According to r2SCAN meta-GGA, TaMo3W4B4 (Amm2) (remark: doubtful: the cell and its end members may not have kept one structure) has an energy of mixing from TaWB and MoWB in the P4/mbm structure of -3.896 meV/atom.